We ran r²SCAN on a Ba-for-Ga substitution (BaGa) in monoclinic gallium oxide (tetrahedral Ga site, charge -1) and found that its off-center displacement of Ba is 0.09 Å.